Computed values

titanium monosilicide (#65), (010) slab, 10.3 Å thick by r2SCAN+rVV10 → work function 3.69 eV
Bi3Sb2Te2 (#12) by PET-MAD-S 1.6 (machine-learned potential) → volume 35.7 Å³ per atom